Simulation summary

Compound	Space group	Method	Result
Tl2Pa3Se8	C2/m	r2SCAN+rVV10	nearest-neighbour bond length d(Pa–Se) 2.75 angstrom; nearest-neighbour bond length d(Tl–Se) 3.21 angstrom
layered antiperovskite Li7O2Br3	I4/mmm	r2SCAN shifted to the HSE06 gap	refractive index in the long-wavelength limit 1.80; ion-clamped dielectric constant 3.24; 589 nm refractive index 1.83; zero-frequency electronic birefringence Δn(0) 0.002; birefringence Δn at 589 nm 0.002; Abbe coefficient 39
Hf2TiAuN	P4/mmm	DFT (r2SCAN)	interband contribution to ε2 at 0.5 eV 21; interband contribution to ε2 at 0.75 eV 18; interband contribution to ε2 at 1 eV 22; interband contribution to ε2 at 1.25 eV 23; interband contribution to ε2 at 1.5 eV 26; interband contribution to ε2 at 2 eV 20
Ba8La	I4/mmm	DFT (r2SCAN)	magnetic moment per atom 0.13 μB/atom